{"compound": "diffusion of the Si self-interstitial along the (103)[010] symmetric tilt grain boundary in C11b MoSi2", "method": "RPBE", "remark": "not checked against measurements", "migration barrier in the easiest direction minus the bulk's, plus the segregation energy [eV]": -0.20}
{"compound": "diffusion of the Si self-interstitial along the coincidence interface of tetragonal WSi2(110) with N-terminated TiN(111)", "system": "matched at 4:9 surface cells, rotated by 0.2°, TiN strained by 1.2% and 0.4%", "method": "PBEsol", "remark": "the same calculation in r2SCAN missed its lab check; an idealized interface", "migration barrier in the easiest direction minus the bulk's, plus the segregation energy [eV]": -5.36}
{"compound": "diffusion of the Ti self-interstitial along the coincidence interface of C54 TiSi2(001) with Ru(0001)", "system": "matched at 1:3 surface cells, rotated by 29.9°, Ru strained by 2% and 1.4%, with a the shortest axis and c the longest", "method": "r2SCAN", "remark": "this method missed its lab check; an idealized interface; metastable, as the host can rebuild around the defect; the defect's lowest form includes an antisite, and might come apart; a path might leave an antisite behind", "migration barrier in the easiest direction minus the bulk's, plus the segregation energy [eV]": 0.46}